With RPBE, we obtain for hexagonal Zr₂CO(0001) (space group P6₃mc, No. 186) an adsorption energy of atomic hydrogen at the GGA-RPBE level of -1.17 eV.
Calculations on the (331) surface of Pd8Cu7In3 (space group Cmmm) with RPBE yield an adsorption energy of atomic hydrogen at the GGA-RPBE level of -0.32 eV.